First-principles data

hexagonal Laves phase HfAl2(10-10) surface, 13.5-Å-thick slab by PBEsol => work function 3.97 eV
HfNi2Si2 (I4/mmm), (100) surface, 7.4 Å film by PBEsol => work function 4.74 eV
C1 Mo2 N1 Ti2(100) surface (I-4m2), 8.4-Å-thick slab by PBEsol => work function 3.97 eV
Al1 C1 Ta2(11-20) surface (R-3m), 4.6-Å-thick slab by MS2 => work function 3.81 eV